First-principles data

rubidium yttrium iridium oxide (Rb₃YIrO₆) (space group R-3c)
functional: r2SCAN meta-GGA
crystal density: 5.36 g cm⁻³
energy above the convex hull of competing phases: 17 meV per atom
E_coh per atom: 4.67 eV atom⁻¹

RaSe3S4 (space group P3)
functional: r2SCAN+rVV10
ΔHf: -0.55 eV atom⁻¹

iron cobalt silicide (FeCo₃Si₈) (space group Pm-3m), (111) slab, slab: large
functional: r2SCAN meta-GGA
r2SCAN-calculated hydrogen adsorption energy ΔE_H: -0.61 eV

GaAl₃Sb₂As₂ (space group P-4m2), H at an interstitial site (Hᵢ)
functional: the study of a defect in HSE06 (with r2SCAN+rVV10's lattice and size correction)
EC − ED (HSE06): 1.10 eV
HSE06 defect acceptor level above the VBM: 0.50 eV
distance of the deepest charge transition level from the closer band edge, calculated with HSE06: 0.50 eV
E_f(H_i⁺, EF = E_VBM) from HSE06 referenced to H₂(g): 1.47 eV

lanthanum copper gold oxide (La₇Cu₁₆AuO₃₂) (space group P1)
functional: r2SCAN+U
shear modulus: 49 GPa
Young modulus: 133 GPa

La₂AgCuO₂Se₂ (space group Pccm)
functional: HSE06 hybrid DFT
theoretical bandgap: 2.30 eV

Dy₂O₂S (space group P6₃/mmc)
functional: r2SCAN meta-GGA
remark: 4f levels left out
theoretical direct gap Eg^dir: 3.45 eV

dysprosium magnesium hafnium oxide (Dy₂MgHfO₆) (space group P2₁/c), neutral O vacancy (VO)
functional: r2SCAN meta-GGA
remark: 4f moments left out
change in total supercell magnetisation on introducing a vacancy: 0.00 Bohr magnetons